Relaxed structures from a DFT study of a Si vacancy near the interface of pseudomorphic Ge on Si(001)

They can include metastable forms and reference structures, such as a clean host or a free molecule. Learned potentials proposed many of the starting structures, and made any amorphous part.

A periodic cell (Ge120Si119, charge -2), relaxed in r2SCAN:
239
Lattice="12.174 0 0 0 12.174 0 0 0 33.8162" pbc="T T T"
Ge 7.911 0.608 0.709
Ge 11.564 1.826 0.705
Ge 3.044 3.044 0.702
Ge 6.694 4.262 0.706
Ge 10.347 5.478 0.706
Ge 1.823 6.696 0.702
Ge 5.477 7.914 0.705
Ge 9.13 9.132 0.709
Ge 0.608 10.348 0.705
Ge 4.259 11.567 0.705
Ge -0.001 0 2.172
Ge 3.651 1.219 2.171
Ge 7.303 2.436 2.173
Ge 10.956 3.652 2.172
Ge 2.434 4.87 2.169
Ge 6.085 6.088 2.172
Ge 9.738 7.304 2.173
Ge 1.217 8.522 2.171
Ge 4.868 9.74 2.172
Ge 8.521 10.957 2.176
Ge 1.825 0.609 3.632
Ge 5.476 1.827 3.632
Ge 9.13 3.044 3.632
Ge 0.609 4.261 3.631
Ge 4.259 5.479 3.631
Ge 7.912 6.696 3.632
Ge 11.565 7.913 3.632
Ge 3.042 9.131 3.632
Ge 6.694 10.348 3.634
Ge 10.348 11.566 3.634
Ge 6.085 0.001 5.096
Ge 9.739 1.219 5.096
Ge 1.217 2.436 5.096
Ge 4.867 3.653 5.096
Ge 8.521 4.87 5.096
Ge 0.001 6.087 5.096
Ge 3.651 7.305 5.096
Ge 7.303 8.521 5.096
Ge 10.957 9.739 5.096
Ge 2.434 10.957 5.096
Ge 7.912 0.61 6.557
Ge 11.565 1.827 6.559
Ge 3.042 3.045 6.559
Ge 6.694 4.261 6.557
Ge 10.348 5.478 6.557
Ge 1.826 6.695 6.559
Ge 5.477 7.913 6.559
Ge 9.13 9.13 6.557
Ge 0.608 10.348 6.559
Ge 4.259 11.566 6.559
Ge 0 0 8.022
Ge 3.65 1.218 8.022
Ge 7.303 2.436 8.021
Ge 10.957 3.653 8.022
Ge 2.434 4.87 8.025
Ge 6.085 6.087 8.022
Ge 9.739 7.304 8.021
Ge 1.218 8.521 8.022
Ge 4.868 9.739 8.022
Ge 8.521 10.957 8.018
Ge 1.825 0.609 9.486
Ge 5.477 1.828 9.484
Ge 9.13 3.044 9.483
Ge 0.607 4.262 9.487
Ge 4.262 5.478 9.488
Ge 7.912 6.696 9.483
Ge 11.566 7.911 9.484
Ge 3.043 9.13 9.486
Ge 6.696 10.35 9.481
Ge 10.346 11.564 9.481
Ge 6.085 0.001 10.945
Ge 9.738 1.216 10.944
Ge 8.521 4.87 10.947
Ge 7.305 8.524 10.944
Ge 10.958 9.738 10.945
Ge 2.434 10.957 10.949
Ge 1.218 2.436 10.951
Ge 4.873 3.652 10.953
Ge 12.17 6.087 10.953
Ge 3.651 7.304 10.951
Ge 7.911 0.61 12.406
Ge 11.563 1.824 12.408
Ge 3.045 3.044 12.413
Ge 6.702 4.259 12.416
Ge 10.341 5.48 12.416
Ge 1.823 6.695 12.414
Ge 5.48 7.915 12.408
Ge 9.132 9.129 12.406
Ge 0.607 10.348 12.41
Ge 4.262 11.565 12.41
Ge 0.002 0.001 13.873
Ge 3.656 1.217 13.876
Ge 7.317 2.432 13.881
Ge 10.952 3.649 13.872
Ge 2.434 4.87 13.878
Ge 6.091 6.09 13.872
Ge 9.727 7.308 13.88
Ge 1.213 8.522 13.876
Ge 4.868 9.738 13.874
Ge 8.522 10.957 13.864
Ge 1.83 0.605 15.334
Ge 5.487 1.824 15.334
Ge 0.603 4.253 15.33
Ge 4.266 5.486 15.331
Ge 11.556 7.916 15.335
Ge 3.039 9.134 15.334
Ge 6.701 10.344 15.326
Ge 10.343 11.569 15.327
Ge 9.144 3.034 15.352
Ge 7.901 6.705 15.351
Ge 9.779 1.208 16.828
Ge 1.222 2.433 16.801
Ge 4.874 3.657 16.79
Ge 8.522 4.87 16.804
Ge 12.169 6.082 16.79
Ge 3.647 7.306 16.801
Ge 7.267 8.531 16.826
Ge 10.942 9.746 16.795
Ge 2.435 10.957 16.807
Ge 6.103 12.168 16.794
Si 7.93 0.605 18.206
Si 3.053 3.049 18.194
Si 6.689 4.275 18.205
Si 10.354 5.465 18.206
Si 1.816 6.69 18.193
Si 5.422 7.965 18.248
Si 9.114 9.135 18.206
Si 0.595 10.337 18.199
Si 4.276 11.576 18.198
Si 11.623 1.773 18.251
Si 3.649 1.226 19.543
Si 2.435 4.869 19.547
Si 1.221 8.512 19.542
Si 7.315 2.442 19.551
Si 10.986 3.629 19.554
Si 6.058 6.11 19.553
Si 9.729 7.298 19.552
Si 4.732 9.774 19.64
Si 8.522 10.957 19.584
Si 0.141 12.138 19.645
Si 5.476 1.851 20.893
Si 9.149 3.03 20.906
Si 0.651 4.174 20.922
Si 4.218 5.566 20.922
Si 7.894 6.71 20.906
Si 11.568 7.89 20.894
Si 6.636 10.385 20.915
Si 10.407 11.528 20.916
Si 2.106 0.282 21.047
Si 2.77 9.456 21.039
Si 1.304 2.265 22.212
Si 4.845 3.694 22.245
Si 8.521 4.87 22.25
Si 0.023 6.046 22.246
Si 3.564 7.475 22.21
Si 5.953 0.01 22.297
Si 9.747 1.185 22.258
Si 7.295 8.555 22.258
Si 11.089 9.73 22.299
Si 0.948 10.293 23.462
Si 3.915 11.626 23.456
Si 7.868 0.599 23.584
Si 11.617 1.763 23.589
Si 3.039 3.035 23.615
Si 6.681 4.279 23.603
Si 10.36 5.461 23.604
Si 1.829 6.708 23.615
Si 5.424 7.978 23.588
Si 9.173 9.142 23.585
Si 10.982 3.612 24.937
Si 2.433 4.871 24.948
Si 6.058 6.129 24.937
Si 4.77 9.854 24.866
Si 8.52 10.957 24.948
Si 0.093 12.061 24.87
Si 3.675 1.219 24.969
Si 7.304 2.44 24.953
Si 9.737 7.301 24.953
Si 1.19 8.522 24.97
Si 1.828 0.611 26.302
Si 5.486 1.838 26.326
Si 9.144 3.037 26.3
Si 0.611 4.258 26.313
Si 4.256 5.484 26.313
Si 7.896 6.704 26.3
Si 11.554 7.902 26.327
Si 3.038 9.13 26.302
Si 6.643 10.363 26.258
Si 10.395 11.552 26.26
Si 9.76 1.199 27.645
Si 7.279 8.542 27.644
Si 6.092 0 27.666
Si 1.214 2.427 27.67
Si 4.875 3.663 27.679
Si 8.52 4.87 27.658
Si 12.165 6.078 27.68
Si 3.652 7.314 27.67
Si 10.948 9.741 27.666
Si 2.433 10.957 27.666
Si 7.927 0.602 29.017
Si 11.561 1.827 29.031
Si 3.042 3.044 29.029
Si 6.701 4.266 29.035
Si 10.339 5.474 29.035
Si 1.824 6.697 29.029
Si 5.479 7.914 29.031
Si 9.112 9.138 29.017
Si 0.605 10.35 29.028
Si 4.261 11.565 29.028
Si 12.171 0 30.393
Si 3.654 1.217 30.392
Si 7.311 2.43 30.384
Si 10.947 3.648 30.397
Si 2.433 4.87 30.392
Si 6.093 6.092 30.397
Si 9.729 7.311 30.384
Si 1.213 8.524 30.392
Si 4.869 9.741 30.393
Si 8.52 10.957 30.393
Si 1.825 0.61 31.755
Si 5.482 1.826 31.752
Si 9.126 3.04 31.762
Si 0.605 4.261 31.754
Si 4.262 5.479 31.755
Si 7.914 6.7 31.762
Si 11.558 7.915 31.752
Si 3.041 9.131 31.755
Si 6.694 10.35 31.758
Si 10.346 11.565 31.758
Si 6.086 0.002 33.116
Si 9.736 1.215 33.118
Si 1.216 2.436 33.113
Si 4.872 3.652 33.112
Si 8.52 4.87 33.116
Si 12.169 6.088 33.111
Si 3.651 7.305 33.113
Si 7.304 8.525 33.118
Si 10.955 9.739 33.116
Si 2.433 10.957 33.114

A periodic cell (Ge120Si119, charge -1, net moment 1 μB), relaxed in r2SCAN:
239
Lattice="12.174 0 0 0 12.174 0 0 0 33.8162" pbc="T T T"
Ge 7.898 0.602 0.702
Ge 11.549 1.82 0.699
Ge 3.03 3.039 0.703
Ge 6.682 4.255 0.7
Ge 10.332 5.471 0.696
Ge 1.807 6.692 0.696
Ge 5.462 7.907 0.7
Ge 9.111 9.12 0.695
Ge 0.589 10.342 0.699
Ge 4.245 11.56 0.704
Ge 3.645 1.215 2.171
Ge 7.297 2.432 2.169
Ge 10.948 3.649 2.167
Ge 2.424 4.869 2.167
Ge 6.079 6.084 2.168
Ge 9.73 7.3 2.166
Ge 1.207 8.519 2.167
Ge 4.861 9.736 2.17
Ge 8.512 10.95 2.166
Ge 12.164 12.171 2.168
Ge 1.819 0.607 3.63
Ge 5.473 1.825 3.632
Ge 9.124 3.042 3.63
Ge 0.601 4.259 3.629
Ge 4.253 5.478 3.63
Ge 7.907 6.695 3.631
Ge 11.557 7.91 3.629
Ge 3.036 9.129 3.63
Ge 6.689 10.346 3.632
Ge 10.339 11.562 3.628
Ge 6.088 0.002 5.097
Ge 9.739 1.218 5.094
Ge 1.218 2.436 5.095
Ge 4.87 3.655 5.096
Ge 8.522 4.871 5.095
Ge 0 6.087 5.095
Ge 3.652 7.306 5.095
Ge 7.306 8.524 5.097
Ge 10.956 9.74 5.094
Ge 2.435 10.958 5.095
Ge 7.916 0.613 6.56
Ge 11.567 1.829 6.558
Ge 3.046 3.045 6.559
Ge 6.698 4.264 6.56
Ge 10.35 5.481 6.559
Ge 1.828 6.697 6.559
Ge 5.481 7.915 6.559
Ge 9.133 9.135 6.561
Ge 0.61 10.35 6.557
Ge 4.264 11.568 6.559
Ge 0.009 0.006 8.023
Ge 3.664 1.223 8.025
Ge 7.315 2.442 8.027
Ge 10.965 3.658 8.024
Ge 2.445 4.873 8.024
Ge 6.097 6.093 8.026
Ge 9.747 7.309 8.024
Ge 1.225 8.526 8.022
Ge 4.88 9.744 8.024
Ge 8.533 10.965 8.027
Ge 1.837 0.615 9.486
Ge 5.492 1.832 9.491
Ge 9.142 3.053 9.492
Ge 0.62 4.268 9.487
Ge 4.274 5.481 9.489
Ge 7.925 6.703 9.491
Ge 11.575 7.921 9.487
Ge 3.053 9.136 9.484
Ge 6.709 10.355 9.489
Ge 10.361 11.578 9.491
Ge 3.667 7.312 10.949
Ge 2.453 10.965 10.949
Ge 6.11 0.008 10.956
Ge 9.763 1.234 10.961
Ge 1.236 2.444 10.951
Ge 4.891 3.659 10.958
Ge 8.54 4.881 10.959
Ge 0.017 6.097 10.952
Ge 7.324 8.532 10.956
Ge 10.973 9.75 10.951
Ge 7.94 0.617 12.422
Ge 11.592 1.847 12.427
Ge 3.062 3.053 12.417
Ge 6.719 4.267 12.425
Ge 10.369 5.494 12.421
Ge 1.844 6.706 12.415
Ge 5.494 7.923 12.412
Ge 9.153 9.145 12.421
Ge 0.628 10.359 12.412
Ge 4.28 11.574 12.413
Ge 0.03 0.012 13.879
Ge 3.676 1.227 13.878
Ge 7.342 2.441 13.892
Ge 10.994 3.682 13.896
Ge 2.455 4.881 13.881
Ge 6.104 6.101 13.878
Ge 9.773 7.325 13.887
Ge 1.246 8.537 13.877
Ge 4.892 9.75 13.877
Ge 8.555 10.969 13.894
Ge 1.853 0.619 15.342
Ge 5.504 1.834 15.338
Ge 4.277 5.494 15.341
Ge 7.936 6.714 15.328
Ge 3.067 9.151 15.342
Ge 6.717 10.361 15.339
Ge 9.18 3.043 15.353
Ge 0.643 4.3 15.371
Ge 11.605 7.936 15.352
Ge 10.392 11.573 15.355
Ge 6.103 0.009 16.811
Ge 9.808 1.22 16.834
Ge 1.24 2.446 16.807
Ge 4.887 3.661 16.799
Ge 8.555 4.888 16.785
Ge 3.675 7.325 16.808
Ge 7.333 8.536 16.801
Ge 11.027 9.761 16.835
Ge 2.469 10.975 16.82
Ge 0.061 6.146 16.853
Si 7.948 0.616 18.191
Si 3.06 3.049 18.206
Si 6.725 4.274 18.182
Si 10.378 5.496 18.196
Si 5.5 7.932 18.204
Si 9.173 9.14 18.191
Si 4.283 11.582 18.238
Si 11.644 1.803 18.27
Si 1.884 6.794 18.292
Si 0.676 10.381 18.276
Si 7.328 2.447 19.533
Si 10.979 3.663 19.545
Si 2.454 4.889 19.547
Si 6.114 6.094 19.541
Si 8.582 10.969 19.539
Si 3.629 1.228 19.593
Si 9.786 7.323 19.554
Si 4.886 9.739 19.585
Si 0.158 0.013 19.696
Si 1.361 8.653 19.726
Si 5.496 1.826 20.872
Si 9.144 3.048 20.895
Si 0.615 4.291 20.899
Si 4.287 5.465 20.896
Si 7.943 6.706 20.898
Si 11.614 7.954 20.919
Si 6.746 10.352 20.871
Si 10.398 11.581 20.907
Si 2.007 0.518 21.178
Si 3.197 9.335 21.205
Si 1.199 2.45 22.228
Si 4.859 3.63 22.249
Si 3.686 7.29 22.244
Si 5.951 12.115 22.201
Si 9.686 1.202 22.252
Si 8.521 4.868 22.252
Si 0.006 6.106 22.261
Si 7.307 8.522 22.252
Si 10.976 9.76 22.275
Si 3.805 11.358 23.058
Si 7.808 0.57 23.573
Si 11.534 1.825 23.592
Si 3.011 3.033 23.605
Si 6.684 4.247 23.6
Si 10.345 5.479 23.607
Si 1.844 6.695 23.604
Si 5.485 7.887 23.62
Si 9.129 9.131 23.61
Si 0.627 10.366 23.615
Si 3.561 1.048 24.749
Si 4.731 9.794 24.772
Si 7.257 2.4 24.943
Si 1.208 8.524 24.948
Si 8.467 10.95 24.946
Si 10.929 3.641 24.96
Si 2.422 4.861 24.964
Si 6.084 6.064 24.969
Si 9.724 7.3 24.964
Si 12.138 12.169 24.951
Si 5.375 1.738 26.2
Si 6.577 10.348 26.216
Si 1.809 0.596 26.273
Si 9.09 3.024 26.305
Si 0.587 4.25 26.315
Si 4.244 5.464 26.318
Si 7.897 6.684 26.322
Si 11.551 7.906 26.311
Si 3.039 9.126 26.281
Si 10.3 11.56 26.302
Si 4.824 3.586 27.613
Si 7.238 8.537 27.62
Si 2.408 10.945 27.646
Si 6.036 12.155 27.626
Si 9.706 1.207 27.671
Si 1.202 2.414 27.656
Si 8.495 4.85 27.673
Si 12.15 6.077 27.673
Si 3.633 7.302 27.66
Si 10.926 9.736 27.66
Si 7.865 0.593 29.005
Si 11.545 1.812 29.02
Si 3.019 3.027 29.021
Si 6.65 4.22 28.997
Si 10.322 5.463 29.031
Si 1.807 6.69 29.025
Si 5.452 7.905 29.023
Si 9.079 9.13 28.996
Si 0.585 10.342 29.018
Si 4.229 11.553 29.015
Si 3.63 1.204 30.386
Si 7.275 2.417 30.38
Si 10.939 3.638 30.389
Si 2.417 4.86 30.382
Si 6.058 6.061 30.366
Si 9.7 7.303 30.369
Si 1.193 8.517 30.384
Si 4.844 9.732 30.385
Si 8.489 10.949 30.375
Si 12.153 12.164 30.387
Si 9.107 3.029 31.744
Si 0.592 4.252 31.75
Si 4.241 5.469 31.748
Si 7.884 6.677 31.737
Si 11.534 7.909 31.739
Si 6.671 10.339 31.749
Si 10.321 11.556 31.742
Si 1.805 0.601 31.753
Si 5.455 1.815 31.753
Si 3.02 9.124 31.751
Si 9.721 1.208 33.107
Si 1.203 2.429 33.111
Si 4.853 3.646 33.11
Si 8.505 4.859 33.103
Si 12.153 6.084 33.101
Si 3.635 7.298 33.108
Si 7.282 8.508 33.101
Si 10.935 9.733 33.104
Si 2.417 10.95 33.112
Si 6.07 12.166 33.112

A periodic cell (Ge120Si119, charge -1, net moment 1 μB), relaxed in r2SCAN:
239
Lattice="12.174 0 0 0 12.174 0 0 0 33.8162" pbc="T T T"
Ge 7.931 0.62 0.695
Ge 11.58 1.833 0.7
Ge 3.06 3.049 0.696
Ge 6.71 4.269 0.696
Ge 10.36 5.485 0.7
Ge 1.838 6.701 0.703
Ge 5.492 7.92 0.699
Ge 9.143 9.138 0.701
Ge 0.622 10.354 0.704
Ge 4.278 11.572 0.699
Ge 0.006 0.005 2.17
Ge 3.66 1.221 2.167
Ge 7.311 2.441 2.166
Ge 10.962 3.656 2.168
Ge 2.443 4.871 2.167
Ge 6.094 6.091 2.167
Ge 9.745 7.309 2.169
Ge 1.223 8.525 2.171
Ge 4.877 9.744 2.168
Ge 8.53 10.964 2.166
Ge 1.832 0.611 3.63
Ge 5.484 1.83 3.629
Ge 9.135 3.046 3.63
Ge 0.614 4.262 3.629
Ge 4.266 5.481 3.629
Ge 7.917 6.698 3.63
Ge 11.569 7.915 3.632
Ge 3.049 9.133 3.63
Ge 6.702 10.352 3.629
Ge 10.353 11.568 3.631
Ge 6.086 0.001 5.094
Ge 9.736 1.217 5.097
Ge 1.215 2.434 5.095
Ge 4.868 3.653 5.095
Ge 8.52 4.87 5.095
Ge 12.172 6.086 5.096
Ge 3.65 7.304 5.095
Ge 7.303 8.523 5.094
Ge 10.953 9.739 5.096
Ge 2.433 10.956 5.095
Ge 7.909 0.605 6.561
Ge 11.561 1.825 6.559
Ge 3.039 3.043 6.559
Ge 6.692 4.259 6.559
Ge 10.343 5.476 6.56
Ge 1.822 6.695 6.559
Ge 5.475 7.911 6.558
Ge 9.126 9.127 6.56
Ge 0.604 10.346 6.559
Ge 4.258 11.564 6.558
Ge 3.643 1.214 8.022
Ge 7.295 2.431 8.024
Ge 10.945 3.648 8.026
Ge 2.423 4.867 8.024
Ge 6.077 6.083 8.024
Ge 9.727 7.299 8.027
Ge 1.204 8.517 8.025
Ge 4.859 9.735 8.023
Ge 8.509 10.949 8.027
Ge 12.162 12.17 8.024
Ge 1.814 0.604 9.484
Ge 5.467 1.819 9.487
Ge 9.118 3.037 9.491
Ge 0.594 4.259 9.489
Ge 4.248 5.472 9.487
Ge 7.9 6.687 9.492
Ge 11.55 7.908 9.491
Ge 3.031 9.125 9.486
Ge 6.681 10.336 9.491
Ge 10.333 11.559 9.489
Ge 1.201 2.429 10.949
Ge 2.415 10.949 10.949
Ge 9.719 1.208 10.957
Ge 4.851 3.643 10.952
Ge 8.502 4.859 10.959
Ge 12.151 6.081 10.958
Ge 3.632 7.296 10.951
Ge 7.279 8.507 10.961
Ge 10.932 9.732 10.956
Ge 6.069 12.164 10.951
Ge 7.89 0.595 12.421
Ge 11.549 1.817 12.412
Ge 3.024 3.034 12.415
Ge 6.673 4.246 12.421
Ge 10.323 5.473 12.425
Ge 1.806 6.688 12.417
Ge 5.45 7.893 12.427
Ge 9.102 9.123 12.422
Ge 0.588 10.34 12.412
Ge 4.24 11.555 12.412
Ge 3.623 1.203 13.877
Ge 7.269 2.415 13.887
Ge 10.938 3.64 13.879
Ge 2.413 4.859 13.881
Ge 6.047 6.058 13.896
Ge 9.701 7.299 13.891
Ge 1.192 8.513 13.878
Ge 4.839 9.728 13.879
Ge 8.487 10.945 13.894
Ge 12.15 12.164 13.877
Ge 1.801 0.589 15.342
Ge 9.105 3.026 15.328
Ge 0.591 4.247 15.342
Ge 11.538 7.905 15.338
Ge 3.015 9.121 15.342
Ge 10.325 11.552 15.339
Ge 5.437 1.804 15.352
Ge 4.225 5.439 15.371
Ge 7.863 6.696 15.352
Ge 6.65 10.34 15.355
Ge 9.708 1.204 16.8
Ge 1.193 2.415 16.808
Ge 8.487 4.852 16.785
Ge 12.155 6.08 16.8
Ge 3.629 7.294 16.807
Ge 7.236 8.519 16.832
Ge 10.94 9.731 16.811
Ge 2.4 10.939 16.82
Ge 6.015 12.153 16.835
Ge 4.806 3.593 16.854
Si 7.869 0.6 18.19
Si 11.541 1.809 18.204
Si 6.664 4.244 18.196
Si 10.317 5.466 18.182
Si 1.809 6.692 18.207
Si 9.095 9.124 18.191
Si 0.586 10.331 18.238
Si 2.983 2.943 18.293
Si 5.4 7.936 18.267
Si 4.193 11.532 18.276
Si 10.928 3.646 19.541
Si 2.414 4.851 19.547
Si 6.064 6.076 19.545
Si 9.716 7.294 19.534
Si 8.46 10.945 19.538
Si 12.153 0 19.584
Si 7.255 2.417 19.554
Si 1.241 8.514 19.595
Si 3.507 1.083 19.729
Si 4.713 9.725 19.693
Si 5.428 1.785 20.92
Si 9.099 3.034 20.898
Si 0.581 4.275 20.896
Si 4.253 5.449 20.899
Si 7.899 6.692 20.895
Si 11.547 7.916 20.874
Si 6.645 10.332 20.907
Si 10.294 11.562 20.871
Si 1.665 0.402 21.206
Si 2.869 9.223 21.176
Si 1.182 2.45 22.245
Si 0.009 6.111 22.249
Si 3.671 7.291 22.228
Si 11.091 9.802 22.202
Si 9.734 1.218 22.251
Si 4.863 3.634 22.261
Si 8.521 4.872 22.252
Si 7.357 8.538 22.253
Si 6.064 12.152 22.276
Si 1.06 10.567 23.06
Si 7.913 0.608 23.61
Si 11.555 1.855 23.62
Si 3.024 3.045 23.603
Si 6.697 4.261 23.607
Si 10.358 5.494 23.6
Si 1.858 6.709 23.604
Si 5.51 7.914 23.593
Si 9.234 9.171 23.573
Si 4.234 11.542 23.61
Si 1.31 8.696 24.747
Si 0.135 12.124 24.776
Si 3.662 1.213 24.945
Si 9.786 7.34 24.944
Si 4.905 9.746 24.95
Si 8.575 10.964 24.947
Si 7.319 2.439 24.963
Si 10.958 3.677 24.97
Si 2.447 4.88 24.963
Si 6.114 6.099 24.96
Si 11.669 8.004 26.198
Si 10.464 11.567 26.218
Si 1.831 0.616 26.281
Si 5.491 1.833 26.309
Si 9.145 3.056 26.323
Si 0.625 4.277 26.317
Si 4.281 5.49 26.314
Si 7.953 6.716 26.305
Si 3.061 9.145 26.273
Si 6.743 10.354 26.302
Si 9.804 1.204 27.621
Si 0.044 6.155 27.613
Si 11.007 9.759 27.627
Si 2.461 10.97 27.646
Si 6.116 0.005 27.659
Si 1.236 2.439 27.66
Si 4.891 3.663 27.672
Si 8.547 4.89 27.673
Si 3.667 7.327 27.655
Si 7.336 8.533 27.671
Si 7.963 0.61 28.996
Si 11.591 1.836 29.023
Si 3.062 3.051 29.025
Si 6.719 4.277 29.031
Si 10.392 5.52 28.997
Si 1.849 6.714 29.021
Si 5.497 7.928 29.02
Si 9.178 9.147 29.005
Si 0.64 10.362 29.015
Si 4.283 11.573 29.018
Si 0.024 0.008 30.385
Si 3.675 1.224 30.384
Si 7.341 2.438 30.37
Si 10.984 3.679 30.366
Si 2.451 4.881 30.382
Si 6.102 6.103 30.388
Si 9.767 7.323 30.38
Si 1.238 8.536 30.386
Si 4.889 9.75 30.386
Si 8.553 10.965 30.375
Si 5.508 1.832 31.739
Si 9.158 3.063 31.737
Si 0.627 4.271 31.748
Si 4.276 5.488 31.75
Si 7.935 6.711 31.743
Si 6.721 10.358 31.742
Si 10.37 11.575 31.749
Si 1.848 0.616 31.751
Si 11.587 7.925 31.752
Si 3.062 9.14 31.752
Si 6.107 0.007 33.104
Si 9.759 1.232 33.101
Si 1.233 2.442 33.108
Si 4.888 3.657 33.102
Si 8.537 4.881 33.103
Si 0.014 6.095 33.11
Si 3.664 7.311 33.111
Si 7.321 8.532 33.107
Si 10.972 9.749 33.112
Si 2.45 10.964 33.112
